DFT results

SrO3 in Aea2, (120) surface plane; r2SCAN (remark: may be polar); surface energy: 0.9 J/m²